Computed values

- trigonal Ba$_3$Sn$_8$Bi (P3m1), $\mathrm{Pb_{Sn}}$ center (next to 6 Sn), 12.5% Pb substitution: r2SCAN density of states within about 0.4 eV of the Fermi level 0.461 states/eV per atom
- orthorhombic Mg$_4$As$_2$N (Fmmm): r2SCAN density of states within about 0.4 eV of the Fermi level 0.473 states/eV per atom
- rhombohedral La$_2$Rh$_3$Al (R$\bar{3}$m), $\mathrm{La_{Al}}^{0}$ center, 24 atoms/cell: MS-B86bl density of states within about 0.4 eV of the Fermi level 0.503 states/eV per atom
- rhombohedral Mo$_3$S$_3$I (R$\bar{3}$): r2SCAN density of states within about 0.4 eV of the Fermi level 0.571 states/eV per atom
- hexagonal La$_3$Y$_2$Sn$_3$ (P6$_3$/mcm), $\mathrm{Bi_{Sn}}$ center, 1 of 12 replaced: LDA density of states within about 0.4 eV of the Fermi level 0.963 states/eV per atom
- hexagonal SrAu$_6$Ga$_4$ (P$\bar{6}$m2): r2SCAN density of states within about 0.4 eV of the Fermi level 0.319 states/eV per atom
- tetragonal Mg$_7$CuO$_8$ (P4/mmm), $\mathrm{Mg_{Cu}}^{0}$ center, 64 atoms/cell: HISS density of states within about 0.4 eV of the Fermi level 0.054 states/eV per atom
- monoclinic Hf$_4$Zr$_3$N$_8$ (C2/m): r2SCAN+D3(BJ) density of states within about 0.4 eV of the Fermi level 0.196 states/eV per atom